First-principles data

Q: What does binary-encounter-Bethe (BEB) theory on G0W0 levels//ωB97X-D3(BJ) give for gaseous Si(GeH3)(OMe)3 (name: (germyl)trimethoxysilane) (remark: not checked against measurements)?
A: The E(σ_max) for electron-impact ionization is 76 eV.